Task: estimate the r²SCAN result for Ga7P3As4 (R3m) (remark: without LO-TO splitting).
Answer: highest-frequency Γ mode without LO–TO splitting 377 cm-1